Within r2SCAN+rVV10, a surface Ta atom (bonded to 5 N, and to N of the adsorbate; 0.6 Å below the adsorbate-free surface's top heavy atom; one of 2 alike) beside intact adsorbed SiH2(NHtBu)2 on distorted, bare (100) slab of cubic TaN (at a coverage of 0.65/nm²) (remark: the thin slab distorts; the surface is metastable, as it has a lower form) is found to have a Ta-N bond length (min) of 2.16 Å, a distance from Ta to its farthest bonded N neighbor of 2.43 Å and a tantalum–nitrogen bond distance to the adsorbate of 2.44 Å.
Within r2SCAN+rVV10, a Ta atom (in C8H20N2OTa; bonded to 2 N and O, and to 3 O of the surface) of the adsorbed product of the step O-Ta(NtBu)(NEt2)2* + H2O → O-Ta(NtBu)(NEt2)(OH)* + HNEt2 (earlier: Ta(NtBu)(NEt2)3 binds at O-H and loses NEt2 as HNEt2) on a-InGaZnO$_4$ with OH coverage of 6.9 nm⁻² (at a coverage of 0.86/nm²) (remark: one small patch, and a learned potential made the glass; the surface is metastable, as it has a lower form; the product may have lower forms) is found to have a Ta-N bond length (min) of 1.79 Å, a distance from Ta to its farthest bonded N neighbor of 1.98 Å, a Ta–O bond length of 2.16 Å, a shortest Ta(adsorbate)–O(surface) bond length of 2.07 Å, a distance from Ta to the farthest surface O atom bonded to it of 2.26 Å and a height above the topmost non-hydrogen atom of the adsorbate-free surface of 0.5 Å.